{"formula": "Al2Ga2Sc", "sg": "I4/mmm, tetragonal", "case": "at the lattice parameters of YbGa2Al2", "xc": "HSE06", "N(E) within ~0.2 eV of E_F [states/eV per atom]": 0.427}
{"formula": "La2Au6Tl", "sg": "P-3m1", "case": "on the lattice of La2Au6Al", "xc": "PBEsol", "N(E) within ~0.2 eV of E_F [states/eV per atom]": 0.434}
{"formula": "La2PdSb2", "sg": "P63/mmc", "case": "at 1.5 GPa", "xc": "TASK", "N(E) within ~0.2 eV of E_F [states/eV per atom]": 0.111}
{"formula": "In2B2As3Sb", "sg": "Fmm2, orthorhombic", "case": "under an applied pressure of 2 GPa", "xc": "HSE06", "N(E) within ~0.2 eV of E_F [states/eV per atom]": 0.009}
{"formula": "Sn4Cu2Ag", "sg": "C2/m, monoclinic", "xc": "vdW-DF-cx", "N(E) within ~0.2 eV of E_F [states/eV per atom]": 0.362}
{"formula": "In3BN3P", "sg": "Cm, monoclinic", "xc": "HSE06", "N(E) within ~0.2 eV of E_F [states/eV per atom]": 0.021}
{"formula": "Cu2Ni5V", "sg": "I4/mmm, tetragonal", "case": "(001) plane strained biaxially by -1.2%", "xc": "PBEsol", "N(E) within ~0.2 eV of E_F [states/eV per atom]": 0.745, "E_strain [meV per atom]": 2.395, "average in-plane stress (tensile positive) [GPa]": -2.917}
{"formula": "Fe5Si", "sg": "P-3m1, trigonal", "case": "(0001) plane strained biaxially by -1%", "xc": "PBEsol+SOC", "N(E) within ~0.2 eV of E_F [states/eV per atom]": 0.823, "maximum local spin moment [μB]": 2.304, "maximum on-site orbital magnetic moment (absolute value) [μB]": 0.043}
{"formula": "Ir3Cr", "sg": "Pm-3m, cubic", "case": "under uniaxial strain of +1.5% in the [111] direction, other dimensions fixed", "xc": "WC", "N(E) within ~0.2 eV of E_F [states/eV per atom]": 0.743, "avg. Fermi velocity v_F [10⁵ m/s]": 5.576, "spin polarisation in the vicinity of the Fermi level [%]": 40.65, "maximum local spin moment [μB]": 1.687}
{"formula": "TaSiP", "sg": "P4/nmm, tetragonal", "xc": "r2SCAN", "N(E) within ~0.2 eV of E_F [states/eV per atom]": 0.230, "Hill shear modulus [GPa]": 119.4, "E_Hill [GPa]": 295.0, "elastic modulus C11 [GPa]": 337.6, "elastic modulus C12 [GPa]": 102.8, "elastic modulus C13 [GPa]": 89.52}
{"formula": "Fe2ZrGe2", "sg": "I4/mmm", "xc": "LDA", "N(E) within ~0.2 eV of E_F [states/eV per atom]": 1.057, "spin polarisation in the vicinity of the Fermi level [%]": -50.00, "maximum local spin moment [μB]": 1.172}
{"formula": "PtLa2As2", "sg": "P6_3/mmc, hexagonal", "case": "(0001) plane strained biaxially by -3%", "xc": "HSE06", "N(E) within ~0.2 eV of E_F [states/eV per atom]": 0.217}
{"formula": "ordered Zr0.5Ti0.5Se1.5Te0.5", "sg": "Cm, monoclinic", "case": "under an applied pressure of 1.5 GPa", "xc": "rev-vdW-DF2", "N(E) within ~0.2 eV of E_F [states/eV per atom]": 0.267}
{"formula": "ZnPdPtMn", "sg": "F-43m, cubic", "case": "under an applied pressure of 4 GPa", "xc": "r2SCAN", "N(E) within ~0.2 eV of E_F [states/eV per atom]": 0.406, "avg. Fermi velocity v_F [10⁵ m/s]": 6.573, "spin polarisation in the vicinity of the Fermi level [%]": -26.71, "maximum local spin moment [μB]": 4.002}
{"formula": "Pt3Se4Te2", "sg": "Cm, monoclinic", "case": "under an applied pressure of 1.5 GPa", "xc": "rMS-RPBEl", "N(E) within ~0.2 eV of E_F [states/eV per atom]": 0.310}
{"formula": "Ag4NiPt5", "sg": "P4/mmm, tetragonal", "xc": "BEEF-vdW", "N(E) within ~0.2 eV of E_F [states/eV per atom]": 0.742, "spin polarisation in the vicinity of the Fermi level [%]": -25.27, "maximum local spin moment [μB]": 0.868}